Crystal & System & Functional & Remark & Result \\
\hline
gaseous BMe3(PH3)⁺ & doublet, cation of: trimethyl(phosphine)boron & ωB97X-D3(BJ) & - & zero-point energy 3.830 eV \\
gaseous AlH2(vinyl)⁻ & doublet, anion of: dihydrido(vinyl)aluminium & ωB97X-D3(BJ) & - & zero-point energy 1.439 eV; lowest harmonic wavenumber 161 cm-1; highest harmonic wavenumber 3147 cm-1 \\
gaseous Si(NCO)⁺ & singlet, cation of: (isocyanato)silicon & ωB97X-D3(BJ) & - & zero-point energy 0.385 eV; lowest harmonic wavenumber 118 cm-1; highest harmonic wavenumber 2416 cm-1 \\
gaseous Ir(iPr-amd) & name: (N,N'-diisopropylacetamidinato)iridium & ωB97X-D3(BJ) & - & zero-point energy 6.681 eV \\
gaseous GeCl3(OMe)⁺ & doublet, cation of: trichloro(methoxy)germane & ωB97X-D3(BJ) & - & zero-point energy 1.186 eV \\
gaseous ScOCl⁺ & doublet, cation of: chlorooxoscandium & ωB97X-D3(BJ) & - & zero-point energy 0.086 eV \\
gaseous MoMeCl3⁺ & doublet, cation of: trichloro(methyl)molybdenum & ωB97X-D3(BJ) & - & zero-point energy 1.076 eV; lowest harmonic wavenumber 53 cm-1; highest harmonic wavenumber 3157 cm-1 \\
gaseous CFClI⁺ & singlet, cation of: chlorofluoroiodomethyl radical & ωB97X-D3(BJ) & - & zero-point energy 0.254 eV \\
gaseous ScCl2(OiPr)⁺ & doublet, cation of: dichloro(isopropoxo)scandium & ωB97X-D3(BJ) & - & zero-point energy 2.677 eV \\
gaseous RuI2⁺ & sextet, cation of: ruthenium diiodide & ωB97X-D3(BJ) & a ground state's spin is unsure & zero-point energy 0.036 eV \\
gaseous ZnCl(OEt)⁺ & doublet, cation of: chloro(ethoxo)zinc & ωB97X-D3(BJ) & - & zero-point energy 1.847 eV \\
gaseous HfBr(NMe2)⁻ & doublet, anion of: bromo(dimethylamido)hafnium & ωB97X-D3(BJ) & - & zero-point energy 2.205 eV \\